Computed values

Sc3TaCo4 in P4/mmm, Pt substituting for Co (8-fold site), 1 in 16; DFT (PBEsol); degree of spin polarisation around EF 5.94 %
monoclinic TaMo3ReS10 in Cm, #8; HSE06+D3(BJ); electron band mass 1.24 m0
orthorhombic Hf5NbRu6 (001) in Immm, #71, thickness t = 13.6 Å; HSE06 hybrid DFT; E_vac − EF 4.35 eV
tetragonal HfAgGe2 in P4/nmm, #129, substitutional silicon on the germanium site (next to 4 Ge and 4 Hf), 1 of 16 replaced; AM05; near-Fermi-level density of states (DOS, window half-width ≈ 0.4 eV) 0.404 states/eV per atom